LDA run on Ge1 Mo1 Si3 Ta1 (P4mm) finished: crystallographic density D_x = 8.584 g/cc, average distance from each atom to its closest neighbor = 2.621 Å, lattice parameter a = 3.232 Å, lattice constant c = 8.034 Å, mean distance between the tantalum site and the 10 closest atoms = 2.661 Å
PBEsol run on Pd1 Si2 Zr1 (Pmc2_1) finished: crystallographic density D_x = 6.593 g/cc, average distance from each atom to its closest neighbor = 2.559 Å, lattice parameter a = 2.974 Å, cell parameter along the b axis = 7.048 Å, lattice constant c = 6.099 Å, mean distance between the palladium site and the 6 closest atoms = 2.536 Å
PBE run on C1 In1 V2 (P6_3/mmc) finished: crystallographic density D_x = 7.067 g/cc, average distance from each atom to its closest neighbor = 2.259 Å, lattice parameter a = 3.022 Å, lattice constant c = 13.59 Å, mean distance between the vanadium site and the 3 closest atoms = 2.036 Å
PBE run on ordered Sn0.25Ge0.75O (Cmmm) finished: crystallographic density D_x = 5.800 g/cc, average distance from each atom to its closest neighbor = 2.399 Å, lattice parameter a = 6.901 Å, cell parameter along the b axis = 9.717 Å, lattice constant c = 3.421 Å, mean distance between the oxygen site and the 6 closest atoms = 2.430 Å
PBEsol run on CaTlBi (F-43m) finished: crystallographic density D_x = 7.458 g/cc, average distance from each atom to its closest neighbor = 3.201 Å, lattice parameter a = 7.392 Å, mean distance between the thallium site and the 8 closest atoms = 3.201 Å
r2SCAN run on Fe1 O4 Ta1 (Cmm2) (remark: not the ground state) finished: crystallographic density D_x = 7.450 g/cc, average distance from each atom to its closest neighbor = 1.958 Å, lattice parameter a = 6.598 Å, cell parameter along the b axis = 6.655 Å, lattice constant c = 9.161 Å, minimum Fe–neighbor distance d_min = 1.975 Å
PBEsol run on BiGa2N3 (Cm) finished: crystallographic density D_x = 7.927 g/cc, average distance from each atom to its closest neighbor = 1.997 Å, lattice parameter a = 12.29 Å, cell parameter along the b axis = 3.321 Å, lattice constant c = 8.733 Å, conventional unit-cell parameter β = 113.4 degrees
r2SCAN run on spinel CoGa2O4 (remark: not the ground state) finished: crystallographic density D_x = 6.011 g/cc, average distance from each atom to its closest neighbor = 1.980 Å, lattice parameter a = 8.339 Å, mean distance between the gallium site and the 6 closest atoms = 1.992 Å [expt.: a = 8.326 Å (spinel, single crystal)]
PBEsol run on Ge7 Pb3 Si4 (Cm) finished: crystallographic density D_x = 5.863 g/cc, average distance from each atom to its closest neighbor = 2.468 Å, lattice parameter a = 18.09 Å, cell parameter along the b axis = 4.110 Å, lattice constant c = 10.21 Å, conventional unit-cell parameter β = 112.1 degrees
PBE+D3(BJ) run on Nb1 Pt1 S4 (P2/m) finished: crystallographic density D_x = 6.131 g/cc, average distance from each atom to its closest neighbor = 2.425 Å, lattice parameter a = 5.416 Å, cell parameter along the b axis = 3.495 Å, lattice constant c = 5.957 Å, conventional unit-cell parameter β = 90.80 degrees
PBEsol run on ReO3-type WO3, (110) in-plane biaxial strain of +1.5% finished: crystallographic density D_x = 6.883 g/cc, average distance from each atom to its closest neighbor = 1.910 Å, smallest first-neighbour distance of tungsten = 1.904 Å, d_max from W to its first coordination shell = 1.929 Å, strain along the (110) plane normal = -1.149 % [expt.: unstrained WO3 (P21/c): density 7.16 g/cm³ (specific gravity)]
PBEsol run on Ge1 P4 Si2 (P2_1/m) finished: crystallographic density D_x = 2.748 g/cc, average distance from each atom to its closest neighbor = 2.259 Å, lattice parameter a = 9.639 Å, cell parameter along the b axis = 3.702 Å, lattice constant c = 9.822 Å, conventional unit-cell parameter β = 119.4 degrees